A P substitutional in Ge-I (1 out of 32) was studied in revPBE (remark: doubtful: it includes the strain energy of another functional's geometry), where its substitution energy equals 0.57 eV.
Bi on the Pb site in PbSSeSn (R3m, no. 160) (1 out of 7) was studied in vdW-DF2 (remark: doubtful: it includes the strain energy of another functional's geometry), where its substitution energy equals 1.40 eV.
Within MACE-MPA-0+D3(BJ) (machine-learned potential), Bi on the Si site (site 1 of 2) in α-N4Si3 (P31c, no. 159) (1 out of 12) is found to have a substitution energy of 7.24 eV.
As on the Sn site (next to 4 Hf, 4 Ni and 2 Ti) in intermetallic HfTiNi2Sn2 (Pmn21, no. 31) (1 out of 8) was studied in DFT-PBE, where its substitution energy equals -0.17 eV.